Computed values

Al0.83Sc0.17N (wurtzite), La content 8.33% of cation sites, fully relaxed, single Al36Sc8La4N48 SQS by r²SCAN+rVV10 → volume per cation site 23.37 Å³, c/a ratio 1.563, ⟨u⟩ 0.3894
wurtzite AlN with Cr on 4.17% of the cation sites, stress-free, one quasi-random Al46Cr2N48 cell, lowest unconstrained path found for polarization reversal in 48 formula units by r²SCAN+rVV10 → volume per cation at the transition state 21.27 Å³, transition-state c/a ratio 1.608, computed band gap Eg (at the transition state) 0.9 eV
vacancy-containing HfO2, antipolar o-phase (Pbca), 1.56% of O lattice sites unoccupied without compensation, no applied stress or strain, modeled with a Hf32O63 cell by r²SCAN+rVV10 → volume per cation site 32.80 Å³
Hf0.5Zr0.5O2 in the tetragonal P42/nmc structure with Sr replacing 3.12% of the cations, charge-balanced by vacancies on 1.56% of the O sites, epitaxially strained to the (111) plane of the polar phase at -2% biaxial strain, in its own lowest-energy orientation, single Zr16Hf15SrO63 SQS by r²SCAN+rVV10 (remark: the tetragonal cell is distorted, and is tetragonal only on average) → volume per cation site 33.32 Å³, average in-plane stress (positive = tensile, negative = compressive) -3.9 GPa
rock salt AlN with Zn on 4.17% of the cation sites and Hf on 4.17% of the cation sites, stress-free, one quasi-random Al44Zn2Hf2N48 cell by r²SCAN+rVV10 → volume per cation site 16.97 Å³
wurtzite Al0.67Sc0.33N with Ga on 8.33% of the cation sites, (0001) film at +1% biaxial strain, one quasi-random Al28Sc16Ga4N48 cell, uniform polarization reversal through the layered hexagonal structure by r²SCAN+rVV10 → volume per cation at the transition state 21.09 Å³, transition-state c/a ratio 1.357, computed band gap Eg (at the transition state) 1.9 eV
ZnO (wurtzite), Mg content 33.3% of cation sites, (0001)-oriented film at +1% biaxial strain, single Zn32Mg16O48 special quasirandom structure by r²SCAN+rVV10 → volume per cation site 23.62 Å³, c/a ratio 1.558, ⟨u⟩ 0.3889, average in-plane stress (positive = tensile, negative = compressive) 2.0 GPa
Li/Ti co-doped zinc-blende AlN (4.17% Li and 8.33% Ti, as fractions of cation sites), fully relaxed, single Al42Ti4Li2N48 SQS by r²SCAN+rVV10 → volume per cation site 21.19 Å³